When CaEuB12O8N8 (C2) is calculated with HSE06 hybrid DFT, the theoretical smallest direct gap is 2.55 eV, the ρ_calc is 2.98 g/cm³ and the energy above the convex hull of competing phases is 24 meV/atom.

We ran r2SCAN meta-GGA on a (101)-oriented surface of yttrium tantalum nitride (Y4TaN5) (C2/m) and found that its E_surf is 1.24 J m⁻².

We ran r2SCAN meta-GGA on ruthenium osmium silicide (RuOs3Si4) (Im-3m) and found that its formation energy is -0.42 eV/atom.

We ran G₀W₀@r2SCAN on zincblende beryllium selenide and found that its theoretical direct–fundamental quasiparticle gap difference (G₀W₀, electron–hole interaction neglected) is 1.79 eV.

When the Sm-Pd-Ag compound SmPd5Ag4 (P4/mmm) is calculated with r2SCAN meta-GGA (remark: 4f moments left out), the magnetic moment per atom is 0.00 μ_B/atom.

We ran r2SCAN meta-GGA on 3R-tungsten(IV) sulfide (R3m) and found that its high-frequency dielectric constant ε∞ (r2SCAN) is 10.61. Experiment gives it an electronic permittivity of 6.8 (3R, along c, 77 K, derived from reflectance at 0.83 um, liquid-nitrogen temperature).

When thallium niobium oxide (Tl2Nb2O7) (Ima2) is calculated with SCAN, the magnetic moment per atom is 0.00 μ_B/atom.

When titanium niobium carbide (Ti2NbC3) (P-3m1) (spin-orbit: if heavy) is calculated with r2SCAN meta-GGA, the Allen–Dynes logarithmic average frequency is 39.1 meV, the r2SCAN London penetration depth λL in the clean limit, including any SOC correction is 48 nm, the intrinsic coherence length ξ0 (r²SCAN, SOC-corrected where applicable) is 179 nm, the superconducting gap variation across the Fermi surface (r2SCAN, SOC-corrected where applicable) is 34 % and the electron–phonon coupling constant times mean square phonon energy (r2SCAN, including any spin–orbit correction) is 1298 meV².

When rubidium iron fluoride (RbFeF6) (R-3) is calculated with r2SCAN+U, the formation energy is -2.26 eV/atom.

We ran Boltzmann equation in r2SCAN+U on NiGe(BO3)2 (R-3) (temperature: 300) (remark: without scattering by spins) and found that its κl,avg at T = 300 K from r²SCAN+U is 21.2 W m-1 K-1, its lowest directional κL at 300 K (r2SCAN+U, phonon BTE) is 17.09 W m-1 K-1 and its r2SCAN+U Boltzmann-transport phonon thermal conductivity anisotropy factor (highest/lowest direction) at T = 300 K is 1.36.

When calcium silver iodide (Ca3Ag4I10) (C2/m) is calculated with r2SCAN meta-GGA, the theoretical smallest direct gap is 2.97 eV.

We ran r2SCAN meta-GGA on a (0001)-oriented surface of hafnium gold carbide (Hf2AuC) (P6_3/mmc) and found that its E_surf is 1.66 J m⁻².

We ran HSE06 with independent particles, at long wavelengths on tantalum niobium oxide (TaNbO5) (Cc) (wavelength: 193) and found that its static refractive index (HSE06, independent-particle approximation) is 2.18 and its zero-frequency IPA birefringence from the HSE06 band structure is 0.137.

We ran the RPA on formation and cohesion (on r2SCAN's orbitals) on Sn3SbTe2 (Immm) (remark: from white Sn) and found that its ΔEf^RPA is -0.18 eV/atom.

We ran r2SCAN+D4 on lithium silver selenide (LiAgSe) (P4/mmm) and found that its formation energy is -0.75 eV/atom.

We ran anisotropic Eliashberg theory in PBEsol on ordered YSe0.75S0.25 (I4/mmm) and found that its critical temperature within the anisotropic Migdal–Eliashberg formalism is 4.3 K.

When Ni3Cu12Si4 (I-43d) is calculated with a learned potential, on a structure that the potential relaxed and DFT didn't, the volume after relaxation with a machine-learning interatomic potential instead of DFT is 11.54 Å^3/atom, the MLFF formation energy E_form of the MLFF-optimised structure without DFT re-optimisation is -0.115 eV/atom and the MLP-predicted formation energy with respect to competing phases for a structure relaxed by the MLP only, without DFT is 62 meV/atom.

When calcium cobalt oxide (CaCo6O12) (C2/m) is calculated with r2SCAN+U, the formation energy is -1.25 eV/atom.

When Sr2CaNb4O8Te (P2_1/m) (temperature: 300, mass of: Ca, mass: 137.3) is calculated with Boltzmann equation in r2SCAN, with Ca's mass set to 137.3, the Tr(κph)/3 at T = 300 K from the phonon Boltzmann equation at the r2SCAN level, with one atomic species assigned a different mass is 8.96 W m-1 K-1, the largest principal value of the r2SCAN BTE lattice thermal conductivity tensor at 300 K with the mass of one element artificially altered is 12.51 W m-1 K-1, the lowest directional κL at 300 K (r2SCAN, phonon BTE, mass of one element altered) is 1.92 W m-1 K-1, the lattice thermal conductivity anisotropy κ_max/κ_min at 300 K with one element's mass changed (BTE, r2SCAN) is 6.53, the κ_lat (avg., isotopically pure, 300 K, r2SCAN-BTE, mass of one element modified) is 9.04 W m-1 K-1 and the mean phonon Γ/ω at 300 K (r2SCAN BTE, atomic mass of one species altered) is 0.87 %.

We ran r2SCAN+rVV10, from the optical spectrum on tin antimonide (SnSb2) (P4/nmm) and found that its intraband plasma frequency is 7.90 eV.

When Li2BaY2Sc2Te6 (R-3m) is calculated with r2SCAN, from the optical spectrum, the intraband plasma frequency is 2.43 eV.

We ran r2SCAN meta-GGA on the Na-Zn-Al compound Na2Zn9Al8 (R-3m) and found that its avg. imaginary dielectric constant from band-to-band transitions (800–2500 nm) is 84.9, its volume-normalized absorption cross-section of a small spherical particle in water, averaged over λ = 700–1350 nm is 1.9 μm² per μm³ and its volume-normalized absorption cross-section of a small spherical particle in water, averaged over λ = 400–700 nm is 6.6 μm² per μm³.

We ran r2SCAN+rVV10 on the (010) surface of CuInHfSe3 (Cmcm) and found that its ionization potential is 4.34 eV.

We ran r2SCAN meta-GGA on NaRh3Ga2 (P6/mmm) and found that its ρ_calc is 7.71 g/cm³, its energy above the convex hull of competing phases is 176 meV/atom, its E_coh per atom is 4.17 eV/atom and its density of states at the Fermi level is 0.48 per eV per atom.